- KNCO (R3m): GW (G0W0@r2SCAN) calculated band gap 7.79 eV
- monoclinic RbTaI6 (C2/m): LDA (remark: doubtful: it includes the strain energy of another functional's geometry) enthalpy of formation -1.14 eV/atom
- tetragonal Sr2Sc2O5 (P4/mmm), ε_[100] = -1%, uniaxial: HSE06 length of lattice vector c 7.873 Å, density 4.394 g/cm3, ⟨dNN⟩ 2.179 Å, minimum first-shell distance around Sc 1.959 Å, d_max from Sc to its first coordination shell 2.075 Å, average strain perpendicular to the loading direction 0.499 %
- CsBH2F2 (P-4m2), Pmm2 order with 67% unlike pairs: PBEsol enthalpy of formation -1.66 eV/atom
- orthorhombic RuIrNi4Si6 (Pmm2): HSE06 calculated band gap 0.00 eV
- monoclinic AlBiO3 (C2/m), biaxially strained by +1% in the (001) plane: PET-OMat-S+D3(BJ) (machine-learned potential) mean atomic volume 12.3 Å³/atom
- triclinic C12H14N4O6Hg (P-1), in the C12H14N4O6Zn lattice: PBEsol+D3 electron band mass 1.90 m0
- rhombohedral Ag2Cu2Zn (R-3m): r2SCAN+rVV10 mean atomic volume 14.2 Å³/atom